DFT results

Within GGA-PBE, ScGa2N3 (Cm) is found to have a harmonic average of the effective mass of holes over crystal directions of 0.827 mₑ.